Calculated properties

Formula; Space group; System; Method; Formation energy [eV/atom]
Cs3FeO4; Fmm2; -; r2SCAN+U; -1.46
Mn3Pt2CuSb3; Imm2, #44; -; r²SCAN; -0.46
KNa2MnF6; P-1, #2; -; r2SCAN+U; -2.97
ZnRh2Se4; Fd-3m, #227; -; r²SCAN; -0.60
Li2IrIn; F-43m, #216; -; GGA-PBE; -0.27
dithallium triselenide (Tl2Se3); Cmc21, #36; spin polarization neglected; r2SCAN+rVV10; -0.27
SrYCuCoO5; P4mm; -; r2SCAN+rVV10; -2.35
NaTlSe3; Cmc21, #36; -; r2SCAN+rVV10; -0.53
CuAuI2; I-42d, #122; -; r2SCAN+D3; 0.00
SbB3S6; P-1, #2; -; r²SCAN; -0.45
Fe2OBr4; C2/m, #12; -; r2SCAN+U+rVV10; -0.80
diiron trisulfide (Fe2S3); Cc, #9; -; r²SCAN; -0.47
KNa2BiCl6; R3; -; HSEsol; -1.64
Na4Ga3As3O2; P3m1, #156; spin polarization neglected; r²SCAN; -1.01
Ba4AuPbBi; I212121, #24; -; GGA-PBE; -0.71
LaCo2; R-3m; -; GGA-PBE; -0.03
Ba5HgSb3; P63/mcm; -; r²SCAN; -1.14
Cs2Co2O5; Aea2, #41; -; r2SCAN+U; -1.21
(C3H7N)(C2N2S4); P1, #1; -; r2SCAN+D4; 0.14
K2HP3O9; P1, #1; -; r²SCAN; -2.23
ordered Na0.5Li0.5F; Pna21, #33; -; r²SCAN; -3.02
K2Pb2O3; I213, #199; spin polarization neglected; GGA-PBE; -1.25
NdScSi; I4/mmm; -; GGA-PBE; -0.62
Cs2PbMnCl6; Fm-3m, #225; -; r2SCAN+U; -1.86